DFT results

Within PBEsol ΔSCF on r2SCAN+rVV10 geometries, a surface O atom (bonded to H and Si, and to Sc of the adsorbate; 0.2 Å above the adsorbate-free surface's top heavy atom) beside intact adsorbed Sc(MeCp)3 on α-cristobalite SiO2(101) with 4.9 single silanols per nm² (coverage 0.61 per nm²) (remark: its lab check passed, but had no case like this; partly dissociated, with a bond stretched by over 18%) is found to have a BE(O 1s) relative to E_vac of the surface prior to adsorption (single-line experimental calibration) of 538.73 eV and an O 1s binding energy shift relative to the substrate peak of 0.79 eV.
An O atom (in C4H10O3P; bonded to H and P; donating an H bond to O) of reacted BuPO3H2 (split into C4H10O3P (on Hf) and H (on O)) on amorphous HfO2 with 6.7 OH per nm² (coverage 0.42 per nm²) was studied in PBEsol ΔSCF on r2SCAN+rVV10 geometries (remark: its lab check passed, but had no case like this; one small patch, and a learned potential made the glass; other products may be lower), where its BE(O 1s) relative to E_vac of the surface prior to adsorption (single-line experimental calibration) equals 536.95 eV and its O 1s binding energy shift relative to the substrate peak equals 2.43 eV.
An O atom (bonded to Ru, and to Al of the surface; one of 3 alike) of intact adsorbed RuO4 on bare Al(111) (coverage 0.91 per nm²) was studied in r2SCAN ΔSCF on r2SCAN+rVV10 geometries (remark: its lab check passed, but had no case like this; at best metastable, as a reacted form is lower), where its binding energy of the O 1s photoemission line (zero at the Fermi level, calibrated using one measured line) equals 529.37 eV.
A surface O atom (bonded to H and Pt; 0.9 Å above the adsorbate-free surface's top heavy atom) beside the adsorbed product of the step Pt(MeCp)Me3 → C9H15Pt* + H* (Pt(MeCp)Me3 dissociates at a C-H bond of the ring's methyl) on Pt(111) slab with a p(2×2) array of O adatoms in threefold fcc positions (¼ monolayer) (θ = 0.94 nm⁻²) was studied in r2SCAN ΔSCF on r2SCAN+rVV10 geometries (remark: its lab check passed, but had no case like this; the program warned about the relaxation's electronic state; the product may have lower forms), where its binding energy of the O 1s photoemission line (zero at the Fermi level, calibrated using one measured line) equals 529.58 eV.
A surface O atom (bonded to H and Zr, and to Al of the adsorbate; 0.4 Å above the adsorbate-free surface's top heavy atom) beside intact adsorbed AlMe2(OiPr) on hydroxylated monoclinic ZrO2(-111), with 4.5 bridging OH per nm² (coverage 0.75 per nm²) was studied in HSE06 ΔSCF on r2SCAN+rVV10 geometries (remark: its lab check passed, but had no case like this; a bond of the surface opens), where its BE(O 1s) relative to E_vac of the surface prior to adsorption (single-line experimental calibration) equals 536.92 eV and its O 1s binding energy shift relative to the substrate peak equals 2.29 eV.
An O atom (bonded to 4 Hf at 2.04 to 2.56 Å; 3.2 Å from the defect's centre; 4.5 Å into the amorphous HfO2 from the electrode's outer plane) at F on O's site (1.8 Å into the amorphous HfO2 from the electrode's outer plane) in a stack of amorphous HfO2 film with Ti3AlC(001) top and bottom electrodes was studied in PBEsol ΔSCF on r2SCAN geometries (remark: atoms' shifts narrowly missed their lab check; one small model of the interface; the stack's own moments are left out; the oxide's binding energies are probably too high), where its O 1s CEBE (zero at E_F, scale calibrated to one measured line) equals 531.26 eV.
Within r2SCAN ΔSCF, an O atom (bonded to 3 W at 2.08 to 2.29 Å and 1 Zr at 2.22 Å; 1.4 Å from the defect's centre; 0.3 Å outside the electrode's outer plane that the polarization points towards) at a W vacancy (in the electrode's outer plane that the polarization points towards) in a stack of W(001)/o-Hf0.5Zr0.5O2/W(001) heterostructure with excess O at an areal density of 6.0 nm⁻² (remark: atoms' shifts narrowly missed their lab check; one small model of the interface; the stack has a lower, rebuilt form; includes a wider rearrangement of the stack; atoms move off their sites; the oxide's binding energies are probably too high) is found to have an O 1s CEBE (zero at E_F, scale calibrated to one measured line) of 530.37 eV.
A surface O atom (bonded to Al, and to C of the adsorbate; 2.0 Å below the adsorbate-free surface's top heavy atom) beside reacted CF2 (split into CF (on Al and O) and F (on Al)) on amorphous Al2O3 surface at a coverage of 7.2 F atoms per nm² (θ = 0.90 nm⁻²) was studied in r2SCAN ΔSCF on r2SCAN+rVV10 geometries (remark: its lab check passed, but had no case like this; one small patch, and a learned potential made the glass; the surface is metastable, as it has a lower form; other products may be lower), where its BE(O 1s) relative to E_vac of the surface prior to adsorption (single-line experimental calibration) equals 540.11 eV, its O 1s binding energy shift relative to the substrate peak equals 2.39 eV, its initial-state contribution to the O 1s core-level shift relative to the substrate peak equals 1.76 eV and its O 1s final-state shift vs. the substrate line equals 0.63 eV.